monoclinic PdAl2Se3 (Cc) | DD-r²SCANH with spin-orbit coupling | calculated band gap 1.50 eV
Mg4MnNbN6 (C2) | r2SCAN | elastic shear modulus 127 GPa | modulus of elasticity 310 GPa
W8ReAl2Si6 (I4mm) | r2SCAN | average volume per atom 14.3 Å3/atom
monoclinic SrCa2SiO5 (P21/c) | r2SCAN | elastic shear modulus 47 GPa | modulus of elasticity 114 GPa
CuNi2Te2 (Pmm2), (010) surface, no spin | r²SCAN+rVV10 | E_vac − E_F 4.63 eV
ZnSnP2 (R-3m) | r²SCAN+rVV10 | mass density 4.58 g cm⁻³ | energy above the convex hull of competing phases 88 meV/atom | cohesive energy 3.24 eV/atom | D(E_F) 0.10 per eV per atom; vs experimental value: ZnSnP2 (chalcopyrite, I-42d): density 4.53 g/cm³ (from lattice constants)
orthorhombic ZnIBr (Pmmn) | HSE06 | calculated lowest direct bandgap 3.21 eV | calculated energy gap including spin-orbit interaction 3.05 eV
monoclinic Li2ZrSnS4 (P2/c) | r²SCAN+D3 | elastic shear modulus 27 GPa | modulus of elasticity 67 GPa
trigonal ZnInS2 (P-3m1) | r²SCAN+rVV10 | calculated band gap 1.09 eV
rhombohedral (CS2)(S12) (R-3m), (0001) face | r²SCAN+rVV10 | surface energy σ 0.14 J/m^2
tetragonal NbRh3Ga2 (P4/mmm) | r2SCAN | magnetic moment per atom 0.00 μB per atom
cinnabar HgTe | HSE06 | calculated band gap 0.96 eV; vs experimental value: HgTe (zincblende, F-43m): band gap 0.0 eV (298 K, zero-gap, direct)
orthorhombic CaGeO3 perovskite | r²SCANh | calculated lowest direct bandgap 3.89 eV | mass density 5.21 g cm⁻³ | energy above the convex hull of competing phases 64 meV/atom; vs experimental value: density 5.17 g/cm³ (perovskite)
orthorhombic MgAl6GeP8(010) surface (Pmn21) | r2SCAN | ionization potential 5.66 eV
tetragonal Co20B7 (I4) | r2SCAN | largest site-resolved magnetic moment 1.92 μB | magnetisation μ_0M 1.39 T | abs((N_↑ − N_↓)/(N_↑ + N_↓)) at E_F 61 % | min(E_non-FM) − E_FM 24 meV per magnetic atom
tetragonal Zn4TeSeS2 (I-4) | HSE06 | calculated lowest direct bandgap 2.56 eV